DFT results

TlCuPSe3 in P21/c was studied in HSE06, where its computed band-gap energy equals 2.5 eV.
MnCrO3 in P-1 was studied in r2SCAN+U, where its K/μ equals 2.13, its longitudinal wave velocity equals 7.99 km s⁻¹, its transverse wave speed c_T equals 4.29 km s⁻¹, its v_m equals 4.79 km s⁻¹, its Debye temperature T_D equals 662 K and its κ_L,min equals 2.0 W/mK.
Hf3CuAl3Si2 in P-62m was studied in r2SCAN, where its silicon electric field gradient (V_zz) equals -1.82 ×10²¹ V/m² and its Si quadrupolar asymmetry parameter η_Q equals 0.00.
Within r2SCAN, Ba3Ga2Al4 in C2/m is found to have an ε_2^inter(0.5 eV) of 39, an ε_2^inter(0.75 eV) of 23, an ε_2^inter(1 eV) of 21, an ε_2^inter(1.25 eV) of 17, an ε_2^inter(1.5 eV) of 16 and an ε_2^inter(2 eV) of 16.